{"compound": "CO on Mo(110) precovered with 0.5 ML O in threefold hollow sites, (2×1) cell", "system": "coverage 0.89 per nm², intact", "method": "vdW-DF2", "d_min(C_ads-Mo_surf) [Å]": 2.10}